DFT results

Within r2SCAN+rVV10, Pb4(CO3)Cl6·H2O(012) surface (#11) is found to have an E_vac − E_VBM (semilocal DFT) of 6.53 eV and a CBM depth below vacuum (semi-local functional) of 2.60 eV.
α-rhodium(III) oxide(01-12) surface was studied in r²SCAN, where its ionisation energy equals 5.02 eV.
Within the study of doping limits (r2SCAN, against HSE06's band edges), smithsonite (ZnCO3) (R-3c) is found to have an E_CBM − E_pin for n-type doping of 1.73 eV, a p-type Fermi level limit above Ev of 0.73 eV and a lesser of the p-type doping limit above EV and the n-type doping limit below EC of 0.73 eV.
Within r2SCAN0, Mg8Sc15IrO32 (R-3m) is found to have a ΔEf of -3.50 eV atom⁻¹.
Sc5Ir4Si10 (#127) was studied in r²SCAN, where its modulus of rigidity (G) equals 65 GPa and its Young's modulus of elasticity equals 171 GPa.
Sr3CaTi4O12(101) surface (#5) was studied in r²SCAN, where its surface energy σ equals 1.24 J/m^2.
RhSbS (#198) was studied in HSE06, where its ΔEf equals -0.79 eV atom⁻¹.
Within r2SCAN+D3, NdZnSbO(102) surface (#129) (remark: 4f levels left out) is found to have an E_vac − E_VBM (semilocal DFT) of 3.80 eV and a CBM depth below vacuum (semi-local functional) of 3.35 eV.